{"compound": "Ga2PAs", "space_group": "Cm", "system": "+3% biaxial strain in the (010) plane", "experiment": "GaP0.5As0.5 (alloy, F-43m): smallest direct gap 2.04 eV (polycrystal, 1e+17 carriers per cm³, 300 K, electroreflectance)", "method": "TASK", "calculated smallest direct gap [eV]": 1.637}
{"compound": "C₁₂H₈AgN₅O₃", "space_group": "#5", "system": "pressurized to 6 GPa", "method": "rVV10", "harmonic average of the effective mass of holes over crystal directions [m₀]": 3.565}
{"compound": "Hg₆Se₄TeS", "space_group": "#21", "method": "Stillinger-Weber (force field)", "Hill-averaged shear modulus G_H [GPa]": 18.59, "polycrystalline Young's modulus (Hill) [GPa]": 49.86, "Poisson's ratio (Hill)": 0.341, "speed of sound (longitudinal, polycrystalline) [km/s]": 3.072, "transverse wave speed c_T in a polycrystalline solid [km/s]": 1.509, "θ_D from the mean sound velocity [K]": 165.3}
{"compound": "TaMoTiO₆", "space_group": "#163", "system": "+3% strain applied along the [11-20] axis", "method": "TASK", "net magnetization [μB per atom]": 0.33}